tetragonal SnGe3Se8 (P-4) by LDA (remark: doubtful: it relaxed to a cell whose proportions differ from the given one's by over 8%) → electron effective mass 0.31 m_e
tetragonal SnSi5Ge6 (P-4m2), shear strain of +1.12% between the [110] and [001] directions by GFN1-xTB (tight binding) (remark: doubtful: the gap is so narrow that the bands may be inverted) → electron effective mass 0.35 m_e
Rh2O3(II)-type In2O3 by r2SCAN → electron effective mass 0.17 m_e; vs lab value: In2O3 (cubic, Ia-3): electron mass = 0.3 m_e
monoclinic AlYSi2O7 (C2/m) by revTPSS → electron effective mass 0.47 m_e
monoclinic Sn5O6 (P21/c), uniaxially strained by +3.6% along [001] by vdW-DF-cx → electron effective mass 0.64 m_e
cubic NbTiBaNaO6 (F-43m) by PBEsol → electron effective mass 0.47 m_e
rhombohedral TiMg2SiO6 (R3) by PBE → electron effective mass 2.11 m_e
Hf4Pt3NiGe4 (R3m) by optB88-vdW → electron effective mass 1.13 m_e